When N_i at the core of the undissociated 60° dislocation in cubic Si (silicon) (Fd-3m, #227) (Burgers vector 1/2⟨110⟩, line along ⟨110⟩, glide plane (111), core structure: glide set, with a 5/7 ring and its core atoms paired along the line, one defect per 15.4 Å of line) is calculated with r2SCAN (remark: this method missed its lab check), the binding energy to the dislocation (positive if they attract, Fermi level 0.21 eV above the valence band) is 1.91 eV and the binding energy to the dislocation (positive if they attract, Fermi level 0.34 eV above the valence band) is 1.94 eV. We ran r2SCAN on interstitial F at the C core of the basal 90° Shockley partial in SiC (P63mc) (4H polytype, Burgers vector 1/3⟨1-100⟩, line along ⟨11-20⟩, glide plane (0001), core structure: glide set, with the single-period reconstruction, one defect per 12.3 Å of line) (remark: this method missed its lab check in Si; the clean core has a lower form, which was corrected for; the core shifts or is rebuilt, so it depends on the defects' spacing) and found that its binding energy to the dislocation (positive if they attract, Fermi level 0.51 eV above the valence band) is 4.80 eV and its binding energy to the dislocation (positive if they attract, Fermi level 2.07 eV above the valence band) is 1.61 eV. We ran dielectric-dependent r2SCAN hybrid on r2SCAN geometries on Li_i at the ⟨c⟩ screw threading dislocation core in hexagonal GaN (gallium nitride) (P63mc, #186) (Burgers vector [0001], line along [0001], lowest core structure found, one defect per 10.4 Å of line) (remark: the same calculation in r2SCAN missed its lab check in Si) and found that its binding energy to the dislocation (positive if they attract, charge +1) is 1.13 eV. When Bi_As substitutional defect at a 90° Shockley partial with Ga core in cubic GaAs (gallium arsenide) (F-43m, #216) (Burgers vector 1/6⟨112⟩, line along ⟨110⟩, glide plane (111), core structure: glide set, with the double-period reconstruction, one defect per 16.0 Å of line) is calculated with r2SCAN (remark: this method missed its lab check in Si), the binding energy to the dislocation (positive if they attract, Fermi level 0.21 eV above the valence band) is 0.80 eV and the binding energy to the dislocation (positive if they attract, Fermi level 0.82 eV above the valence band) is 0.59 eV.